Calculated properties

[r2SCAN meta-GGA] a-In-Ga-O (cation ratio In:Ga = 1:5), O atom (bonded to 1 In and 2 Ga; 3.08 Å from the defect) at an O vacancy (charge +2; the missing O was bonded to 4 Ga; nearest metals Ga at 2.1 Å, Ga at 2.3 Å, Ga at 2.4 Å, Ga at 2.7 Å and Ga at 3.1 Å) (remark: such values missed their lab check; a learned potential made the glass; includes a lasting rearrangement of the glass): NQCC C_Q for ¹⁷O = 5.17 MHz, quadrupolar asymmetry = 0.66
[r2SCAN meta-GGA] InGaZnO4 in the amorphous state, O atom (bonded to 1 In, 1 Ga and 1 Zn; 2.79 Å from the defect) at an O vacancy with one H 2.2 Å away (charge -1; as H on metal; the missing O was bonded to 1 Ga and 2 Zn; the metals nearest to the vacant site are Zn at 1.6 Å, Ga at 1.7 Å, Zn at 1.7 Å, Zn at 2.7 Å and Zn at 3.3 Å) (remark: such values missed their lab check; a learned potential made the glass; it may ionize in a larger cell; metals trap two of the electrons, and in HSE06 such forms are almost never as stable as charge +1): NQCC C_Q for ¹⁷O = 3.93 MHz, quadrupolar asymmetry = 0.36
[HSE06 on r²SCAN geometries] non-crystalline In–Ga–Zn oxide with [In]:[Ga]:[Zn] = 10:1:1, O atom (bonded to 4 In at 2.10 to 2.45 Å), defect-free, quenched sample 6 (remark: such values missed their lab check; a learned potential made the glass): NQCC C_Q for ¹⁷O = 2.58 MHz
[HSE06 on r²SCAN geometries] Ga2O3 in the amorphous state, O atom (bonded to 3 Ga; 2.45 Å from the defect) (the lower in coupling of 2 such) at an O vacancy holding one H (charge -1; as H on metal; the missing O was bonded to 3 Ga; nearest metals Ga at 1.7 Å, Ga at 1.9 Å, Ga at 2.1 Å, Ga at 3.1 Å and Ga at 3.3 Å) (remark: such values missed their lab check; a learned potential made the glass; metals trap two of the electrons; includes a lasting rearrangement of the glass): NQCC C_Q for ¹⁷O = 5.41 MHz
[r2SCAN meta-GGA] amorphous Ga-Zn oxide (Ga:Zn = 1:1), O atom (bonded to 1 Ga and 2 Zn; 3.00 Å from the defect) at interstitial H (charge +1; as a hydroxyl; nearest metals Zn at 2.2 Å, Zn at 2.5 Å, Ga at 2.7 Å, Zn at 2.7 Å and Ga at 2.8 Å) (remark: such values missed their lab check; a learned potential made the glass; includes a lasting rearrangement of the glass): NQCC C_Q for ¹⁷O = 4.82 MHz, quadrupolar asymmetry = 0.24
[r2SCAN meta-GGA] amorphous In-Ga oxide (In:Ga = 2:1), O atom (bonded to 3 In and 1 Ga; 3.92 Å from the defect) at interstitial H (charge -1; as a hydroxyl; nearest metals Ga at 2.5 Å, In at 2.6 Å, In at 2.7 Å, Ga at 2.8 Å and In at 3.5 Å) (remark: such values missed their lab check; a learned potential made the glass; it may ionize in a larger cell; metals trap two of the electrons, and in HSE06 such forms are almost never as stable as charge +1): NQCC C_Q for ¹⁷O = -2.23 MHz, quadrupolar asymmetry = 0.82
[HSE06 on r²SCAN geometries] a-In-Ga-O (cation ratio In:Ga = 1:1), O atom (bonded to 2 In and 1 Ga; 3.52 Å from the defect) at interstitial H (charge -1; as a hydroxyl; nearest metals Ga at 2.6 Å, In at 2.7 Å, In at 2.9 Å, In at 2.9 Å and Ga at 2.9 Å) (remark: such values missed their lab check; a learned potential made the glass; metals trap two of the electrons, and in HSE06 such forms are almost never as stable as charge +1): NQCC C_Q for ¹⁷O = 5.44 MHz
[LAK on r²SCAN geometries] a-Ga-Zn-O (cation ratio Ga:Zn = 5:1), O atom (bonded to 2 Ga and 1 Zn; 2.90 Å from the defect) at an O vacancy (charge +2; the missing O was bonded to 3 Ga; nearest metals Ga at 1.9 Å, Ga at 2.6 Å, Ga at 2.8 Å, Ga at 3.0 Å and Ga at 3.0 Å) (remark: such values missed their lab check; a learned potential made the glass; includes a lasting rearrangement of the glass; the sign means little, as η is near 1): NQCC C_Q for ¹⁷O = 4.89 MHz
[HSE06 on r²SCAN geometries] non-crystalline In–Ga–Zn oxide with [In]:[Ga]:[Zn] = 1:4:1, O atom (bonded to 3 Ga and 1 Zn; 2.50 Å from the defect) at an O vacancy holding one H (charge -1; as H on metal; the missing O was bonded to 2 Ga; nearest metals Ga at 1.9 Å, Ga at 2.3 Å, Zn at 2.6 Å, Ga at 2.9 Å and Zn at 3.0 Å) (remark: such values missed their lab check; a learned potential made the glass; metals trap two of the electrons, and in HSE06 such forms are almost never as stable as charge +1): NQCC C_Q for ¹⁷O = 2.02 MHz
[r2SCAN meta-GGA] a-In-Ga-O (cation ratio In:Ga = 3:1), O atom (bonded to 4 In at 2.15 to 2.20 Å), defect-free, quenched sample 8 (remark: such values missed their lab check; a learned potential made the glass): NQCC C_Q for ¹⁷O = 1.22 MHz, quadrupolar asymmetry = 0.38
[HSE06 on r²SCAN geometries] a-In-Zn-O (cation ratio In:Zn = 5:1), O atom (bonded to 4 In; 3.42 Å from the defect) at an O vacancy holding one H (charge +1; as H on metal; the missing O was bonded to 3 In; nearest metals In at 2.0 Å, In at 2.3 Å, In at 2.3 Å, Zn at 3.0 Å and In at 3.4 Å) (remark: such values missed their lab check; a learned potential made the glass): NQCC C_Q for ¹⁷O = 2.26 MHz
[r2SCAN meta-GGA] a-Ga-Zn-O (cation ratio Ga:Zn = 1:5), O atom (bonded to 1 Ga and 3 Zn at 1.87 to 2.28 Å), defect-free, quenched sample 6 (remark: such values missed their lab check; a learned potential made the glass): NQCC C_Q for ¹⁷O = 3.27 MHz, quadrupolar asymmetry = 0.67
[LAK on r²SCAN geometries] a-In-Zn-O (cation ratio In:Zn = 1:1), O atom (bonded to 3 In; 3.54 Å from the defect) at an O vacancy with one H 2.0 Å away (charge -1; as H on metal; the missing O was bonded to 3 In and 1 Zn; the metals nearest to the vacant site are Zn at 1.5 Å, In at 2.0 Å, In at 2.3 Å, In at 2.8 Å and In at 3.0 Å) (remark: such values missed their lab check; a learned potential made the glass; it may ionize in a larger cell; metals trap two of the electrons, and in HSE06 such forms are almost never as stable as charge +1): NQCC C_Q for ¹⁷O = 4.21 MHz
[r2SCAN meta-GGA] In2O3 in the amorphous state, O atom (bonded to 3 In; 3.95 Å from the defect) at an O vacancy (charge +2; the missing O was bonded to 4 In; nearest metals In at 2.4 Å, In at 2.4 Å, In at 2.4 Å, In at 2.5 Å and In at 3.1 Å) (remark: such values missed their lab check; a learned potential made the glass): NQCC C_Q for ¹⁷O = 4.44 MHz, quadrupolar asymmetry = 0.63
[r2SCAN meta-GGA] a-In-Zn-O (cation ratio In:Zn = 1:2), O atom (bonded to 4 Zn at 1.95 to 2.01 Å), defect-free, quenched sample 7 (remark: such values missed their lab check; a learned potential made the glass): NQCC C_Q for ¹⁷O = 2.69 MHz, quadrupolar asymmetry = 0.72
[HSE06 on r²SCAN geometries] non-crystalline In–Ga–Zn oxide with [In]:[Ga]:[Zn] = 2:3:1, O atom (bonded to 2 Ga and 1 Zn; 2.83 Å from the defect) at an O vacancy holding one H (charge +1; as H on metal; the missing O was bonded to 1 In and 2 Ga; nearest metals Ga at 1.8 Å, In at 1.9 Å, Ga at 2.8 Å, Ga at 3.3 Å and Ga at 3.4 Å) (remark: such values missed their lab check; a learned potential made the glass): NQCC C_Q for ¹⁷O = 5.31 MHz
[LAK on r²SCAN geometries] non-crystalline In–Ga–Zn oxide with [In]:[Ga]:[Zn] = 3:1:1, O atom (bonded to 3 In and 1 Zn; 3.58 Å from the defect) at an O vacancy (charge 0; the missing O was bonded to 2 In and 2 Zn; nearest metals Zn at 1.6 Å, Zn at 1.8 Å, In at 1.8 Å, In at 2.5 Å and Zn at 3.7 Å) (remark: such values missed their lab check; a learned potential made the glass): NQCC C_Q for ¹⁷O = -1.62 MHz
[HSE06 on r²SCAN geometries] non-crystalline In–Ga–Zn oxide with [In]:[Ga]:[Zn] = 1:1:2, O atom (bonded to 2 In and 2 Ga at 1.91 to 2.42 Å), defect-free, quenched sample 7 (remark: such values missed their lab check; a learned potential made the glass; the sign means little, as η is near 1): NQCC C_Q for ¹⁷O = 3.05 MHz
[r2SCAN meta-GGA] non-crystalline In–Ga–Zn oxide with [In]:[Ga]:[Zn] = 2:1:3, O atom (bonded to 1 In, 2 Ga and 1 Zn; to 1 In and 2 Ga without the defect; 3.61 Å from the defect) at interstitial H (charge +1; as a hydroxyl; nearest metals Zn at 2.4 Å, Ga at 2.4 Å, In at 2.4 Å, Zn at 2.6 Å and In at 2.7 Å) (remark: such values missed their lab check; a learned potential made the glass; includes a lasting rearrangement of the glass; the sign means little, as η is near 1): NQCC C_Q for ¹⁷O = -2.32 MHz, quadrupolar asymmetry = 0.93
[LAK on r²SCAN geometries] non-crystalline In–Ga–Zn oxide with [In]:[Ga]:[Zn] = 2:1:2, O atom (neighbours Ga at 1.80 Å (which has 4 O), Ga at 1.89 Å (3 O), Zn at 1.95 Å (5 O); 3.0 Å from the defect) at an O vacancy with one H 3.2 Å away (charge -1; as H on metal; the missing O was bonded to 1 In, 1 Ga and 2 Zn; the metals nearest to the vacant site are Ga at 1.5 Å, In at 1.9 Å, Zn at 2.2 Å, In at 3.0 Å and In at 3.6 Å) (remark: such values missed their lab check; a learned potential made the glass; metals trap two of the electrons, and in HSE06 such forms are almost never as stable as charge +1): NQCC C_Q for ¹⁷O = 4.65 MHz, quadrupolar asymmetry = 0.42
[HSE06 on r²SCAN geometries] non-crystalline In–Ga–Zn oxide with [In]:[Ga]:[Zn] = 5:1:3, O atom (neighbours Ga at 1.82 Å (which has 4 O), Zn at 1.99 Å (4 O), In at 2.10 Å (5 O); 2.57 Å from the defect) at an O vacancy (charge +2; the missing O was bonded to 2 In and 1 Ga; nearest metals In at 1.4 Å, In at 2.5 Å, Zn at 2.9 Å, Ga at 3.0 Å and Zn at 3.3 Å) (remark: such values missed their lab check; a learned potential made the glass; includes a lasting rearrangement of the glass): NQCC C_Q for ¹⁷O = 6.32 MHz, quadrupolar asymmetry = 0.15
[r2SCAN meta-GGA] amorphous Ga-Zn oxide (Ga:Zn = 2:1), O atom (bonded to 2 Ga and 1 Zn; 3.03 Å from the defect) at interstitial H (charge +1; as a hydroxyl; nearest metals Ga at 2.3 Å, Zn at 2.4 Å, Ga at 2.5 Å, Ga at 2.5 Å and Zn at 2.6 Å) (remark: such values missed their lab check; a learned potential made the glass): NQCC C_Q for ¹⁷O = 5.38 MHz, quadrupolar asymmetry = 0.31
[HSE06 on r²SCAN geometries] a-Ga-Zn-O (cation ratio Ga:Zn = 1:2), O atom (bonded to 1 Ga and 2 Zn at 1.82 to 1.92 Å), defect-free, quenched sample 7 (remark: such values missed their lab check; a learned potential made the glass): NQCC C_Q for ¹⁷O = 5.87 MHz
[r2SCAN meta-GGA] non-crystalline In–Ga–Zn oxide with [In]:[Ga]:[Zn] = 1:3:6, O atom (bonded to 1 In, 2 Ga and 1 Zn at 1.88 to 2.23 Å), defect-free, quenched sample 6 (remark: such values missed their lab check; a learned potential made the glass): NQCC C_Q for ¹⁷O = -1.62 MHz, quadrupolar asymmetry = 0.39